DFT results

Crystal & Symmetry & Case & Theory & Remark & Result \\
\hline
added Tl atom in a-SiO$_{2}$ & - & E$_{F}$ halfway between the valence and conduction band edges & r²SCAN+rVV10 on r²SCAN geometries & not checked against measurements; a learned potential made the glass & lowest-energy charge state 1 e \\
added K atom in a-Ga$_{2}$O$_{3}$ & - & E$_{F}$ halfway between the valence and conduction band edges & HSE06 on r²SCAN geometries & not checked against measurements; a learned potential made the glass & lowest-energy charge state 1 e \\
an extra Cu atom in amorphous AlN & - & Fermi level at mid-gap & PBEsol on r²SCAN geometries & not checked against measurements; a learned potential made the glass & lowest-energy charge state 1 e \\
Na_i in a-C:H with 36 at.% H & - & E$_{F}$ halfway between the valence and conduction band edges & r²SCAN+rVV10 on r²SCAN geometries & not checked against measurements; the glass is a bond-switching model & lowest-energy charge state 1 e \\
Al dissolved interstitially in a-Si:H with 10% H & - & E$_{F}$ halfway between the valence and conduction band edges & HSE06 on r²SCAN geometries & not checked against measurements; a learned potential made the glass; the cell was lower at charge 0, which isn't counted & lowest-energy charge state 1 e \\
added Na atom in a-Zr$_{2}$Al$_{2}$O$_{7}$ & - & E$_{F}$ halfway between the valence and conduction band edges & PBEsol on r²SCAN geometries & not checked against measurements; a learned potential made the glass & lowest-energy charge state 1 e \\
added Ir atom in a-SiO$_{2}$ & - & E$_{F}$ halfway between the valence and conduction band edges & r²SCAN & not checked against measurements; a learned potential made the glass & lowest-energy charge state 0.00 e \\
an extra Cu atom in amorphous Na2Si2O5 & - & Fermi level at mid-gap & HSE06 on r²SCAN geometries & not checked against measurements; a learned potential made the glass & lowest-energy charge state 1 e \\
an extra Al atom in phosphosilicate glass with one P to eight Si & - & Fermi level at mid-gap & PBEsol on r²SCAN geometries & not checked against measurements; the glass is a bond-switching model & lowest-energy charge state 1 e \\
added Li atom in a-LaAlO$_{3}$ & - & E$_{F}$ halfway between the valence and conduction band edges & r²SCAN+rVV10 on r²SCAN geometries & not checked against measurements; a learned potential made the glass & lowest-energy charge state 1 e \\
single Zn interstitial in amorphous SiO$_{2}$ containing one OH group for every six Si atoms & - & E$_{F}$ halfway between the valence and conduction band edges & DD-PBE0 on r²SCAN geometries & not checked against measurements; the glass is a bond-switching model; no lower charge was tried & lowest-energy charge state 2 e \\
added Li atom in a-Zr$_{2}$Al$_{2}$O$_{7}$ & - & E$_{F}$ halfway between the valence and conduction band edges & r²SCAN+rVV10 on r²SCAN geometries & not checked against measurements; a learned potential made the glass & lowest-energy charge state 1 e \\
an extra Na atom in amorphous Ga2O3 & - & Fermi level at mid-gap & HSE06 on r²SCAN geometries & not checked against measurements; a learned potential made the glass & lowest-energy charge state 1 e \\
interstitial Al atom in a-SiOₓ (x = 1.5) & - & E$_{F}$ halfway between the valence and conduction band edges & HSE06 on r²SCAN geometries & not checked against measurements; the glass is a bond-switching model; no lower charge was tried & lowest-energy charge state 0.00 e \\
added Zn atom in a-Si$_{4}$O$_{5}$N$_{2}$ & - & E$_{F}$ halfway between the valence and conduction band edges & r²SCAN+rVV10 on r²SCAN geometries & not checked against measurements; a learned potential made the glass; no lower charge was tried & lowest-energy charge state 0.00 e \\
added Rh atom in a-InGaZnO$_{4}$ & - & E$_{F}$ halfway between the valence and conduction band edges & r²SCAN+rVV10 on r²SCAN geometries & not checked against measurements; a learned potential made the glass & lowest-energy charge state 3 e \\
gallium arsenide & No. 216 & substitutional Cr on the Ga site at the As-core 30° Shockley partial, Burgers vector 1/6⟨112⟩, line along ⟨110⟩, glide plane (111), core structure: glide set, with its core atoms paired along the line, one defect per 16.0 Å of line & HSE06 on r²SCAN geometries & not checked against measurements & ground-state charge of the core-segregated defect with E$_{F}$ at the middle of the band gap -1 e; equilibrium charge state q in the bulk for E$_{F}$ = E$_{VBM}$ + E$_{g}$/2 -1 e; charge transition level ε(+1/0) in the bulk, relative to the VBM 0.09 eV; charge transition level ε(0/-1) in the bulk, relative to the VBM 0.62 eV \\
Ni dissolved interstitially in a-SiCN:H with 39% H & - & E$_{F}$ halfway between the valence and conduction band edges & HSE06 on r²SCAN geometries & not checked against measurements; the glass is a bond-switching model & lowest-energy charge state 0.00 e \\
added Na atom in a-Y$_{2}$Si$_{2}$O$_{7}$ & - & E$_{F}$ halfway between the valence and conduction band edges & DD-PBE0 on r²SCAN geometries & not checked against measurements; a learned potential made the glass & lowest-energy charge state 1 e \\
added Na atom in a-Ta$_{2}$O$_{5}$ & - & E$_{F}$ halfway between the valence and conduction band edges & HSE06 on r²SCAN geometries & not checked against measurements; a learned potential made the glass & lowest-energy charge state 1 e \\
added Co atom in a-Al$_{2}$O$_{3}$ & - & E$_{F}$ halfway between the valence and conduction band edges & r²SCAN & not checked against measurements; a learned potential made the glass & lowest-energy charge state 2 e \\
an extra Li atom in organosilicate glass (SiCOH) with one methyl group to each Si & - & Fermi level at mid-gap & r²SCAN & not checked against measurements; the glass is a bond-switching model & lowest-energy charge state 1 e \\
extra Ru atom in borophosphosilicate glass with 3 B and 2 P per 14 Si & - & E$_{F}$ halfway between the valence and conduction band edges & PBEsol on r²SCAN geometries & not checked against measurements; the glass is a bond-switching model & lowest-energy charge state 0.00 e \\
an extra Na atom in amorphous MgAl2O4 & - & Fermi level at mid-gap & HSE06 on r²SCAN geometries & not checked against measurements; a learned potential made the glass & lowest-energy charge state 1 e \\
extra K atom in organosilicate glass (SiCOH) with CH$_{2}$ as a quarter of its bridges & - & E$_{F}$ halfway between the valence and conduction band edges & DD-PBE0 on r²SCAN geometries & not checked against measurements; the glass is a bond-switching model & lowest-energy charge state 1 e \\
added Sb atom in a-SiO$_{2}$ & - & E$_{F}$ halfway between the valence and conduction band edges & HSE06 on r²SCAN geometries & not checked against measurements; a learned potential made the glass & lowest-energy charge state 0.00 e \\
interstitial Zn in low-density vitreous SiO$_{2}$ & - & E$_{F}$ halfway between the valence and conduction band edges & PBEsol on r²SCAN geometries & not checked against measurements; the glass is a bond-switching model; no lower charge was tried & lowest-energy charge state 0.00 e \\
single In interstitial in amorphous SiO$_{2}$ containing one OH group for every six Si atoms & - & E$_{F}$ halfway between the valence and conduction band edges & r²SCAN+rVV10 on r²SCAN geometries & not checked against measurements; the glass is a bond-switching model & lowest-energy charge state 1 e \\
added Cd atom in a-InGaZnO$_{4}$ & - & E$_{F}$ halfway between the valence and conduction band edges & PBEsol on r²SCAN geometries & not checked against measurements; a learned potential made the glass & lowest-energy charge state 2 e \\
silicon & No. 227 & Cr interstitial at the perfect screw dislocation, Burgers vector 1/2⟨110⟩, line along ⟨110⟩, core structure: glide set, reconstructed with a double period, one defect per 15.4 Å of line & HSE06 on r²SCAN geometries & not checked against measurements & ground-state charge of the core-segregated defect with E$_{F}$ at the middle of the band gap 1 e; equilibrium charge state q in the bulk for E$_{F}$ = E$_{VBM}$ + E$_{g}$/2 1 e; charge transition level ε(+1/0) at the dislocation core, relative to the bulk VBM 0.71 eV \\
interstitially incorporated In in H-containing amorphous SiBCN (8% H) & - & E$_{F}$ halfway between the valence and conduction band edges & PBEsol on r²SCAN geometries & not checked against measurements; the glass is a bond-switching model; the guest binds to a flaw of the glass in some cells; this method may prefer other sites & lowest-energy charge state 1 e \\
silicon carbide & No. 186 & B on C's site at the Si core of the Frank partial of vacancy type, 4H polytype, b = 1/4[0001], line direction ⟨11-20⟩, fault plane (0001), lowest-energy core found, one defect every 12.3 Å along the line & HSE06 on r²SCAN geometries & not checked against measurements & ground-state charge of the core-segregated defect with E$_{F}$ at the middle of the band gap -1 e; equilibrium charge state q in the bulk for E$_{F}$ = E$_{VBM}$ + E$_{g}$/2 -1 e; charge transition level ε(+1/0) at the dislocation core, relative to the bulk VBM 0.85 eV; charge transition level ε(0/-1) at the dislocation core, relative to the bulk VBM 0.94 eV; charge transition level ε(+1/0) in the bulk, relative to the VBM 0.01 eV; charge transition level ε(0/-1) in the bulk, relative to the VBM 0.59 eV \\